Simulation summary

Compound, System, Theory, Remark, Result
(101)-oriented α-cristobalite SiO2 with a single-silanol surface concentration of 4.9 × 10¹⁴ cm⁻², "Cl atom (in C4H9Cl2HfO; bonded to Hf; one of 2 alike) of the adsorbed product of the step O-HfCl3* + tBuOH → O-HfCl2(OtBu)* + HCl (earlier: HfCl4 binds at O-H and loses Cl as HCl), coverage 0.61 per nm²", r2SCAN on r2SCAN+rVV10 geometries, the product may have lower forms, "Bader charge of Cl (ground state) -0.63 e; Bader charge of Cl (with the core hole, counting its charge) 0.10 e; adsorbate's gain of Bader electrons with the core hole (which overstates the charge transfer) 0.14; range of the initial-state Cl 2p3/2 shifts over the like atoms (highest less lowest) 0.35 eV"
clean a-Al2O3 slab, "Cl atom (bonded to Al of the surface; one of 2 alike) of reacted SiCl4 (split into Cl2Si (on O) and 2 × Cl (on Al)), coverage 0.90 per nm²", r2SCAN on r2SCAN+rVV10 geometries, "one small patch, and a learned potential made the glass; other products may be lower", "Bader charge of Cl (ground state) -0.81 e; Bader charge of Cl (with the core hole, counting its charge) 0.01 e; adsorbate's gain of Bader electrons with the core hole (which overstates the charge transfer) 0.14; range of the initial-state Cl 2p3/2 shifts over the like atoms (highest less lowest) 0.18 eV"
clean Ru(0001), "Cl atom (in BCl2; bonded to B, and to Ru of the surface; one of 2 alike) of the adsorbed product of the step BCl3 → BCl2* + Cl*, coverage 0.99 per nm²", r2SCAN on r2SCAN+rVV10 geometries, the product may have lower forms, "Bader charge of Cl (ground state) -0.61 e; Bader charge of Cl (with the core hole, counting its charge) -0.06 e; adsorbate's gain of Bader electrons with the core hole (which overstates the charge transfer) 0.68"